When a Zn atom (bonded to 4 O; 3.40 Å from the defect) at an O vacancy holding one H (charge -1; as H on metal; the missing O was bonded to 2 In, 1 Ga and 1 Zn; nearest metals In at 2.1 Å, Ga at 2.1 Å, Zn at 2.2 Å, In at 2.3 Å and Zn at 3.3 Å) in amorphous-phase InGaZnO4 is calculated with r²SCAN (remark: not checked against measurements; a learned potential made the glass; it may ionize in a larger cell; metals trap two of the electrons, and in HSE06 such forms are almost never as stable as charge +1; without the cell's charged background, about 0.2 eV higher per unit of positive charge; with the core hole its sign may differ), the initial-state Zn 1s binding-energy shift (relative to its element's mean in the defect-free film) is 0.47 eV and the initial-state Zn 1s binding-energy shift (relative to the same atom without the defect) is -0.08 eV.